Compound	Symmetry	Theory	Remark	ΔH_f [eV per atom]
monoclinic Ag2SbF8	C2/m, no. 12	GGA-PBEsol	-	-1.74
orthorhombic Ta3NbRu2	Amm2, no. 38	optB86b-vdW	-	-0.25
Zr4Cu3	I4/mmm	vdW-DF3-opt1	doubtful: it includes the strain energy of another functional's geometry	-0.14
1T'-tantalum(IV) telluride	-	r2SCAN+D3(BJ)	-	-0.42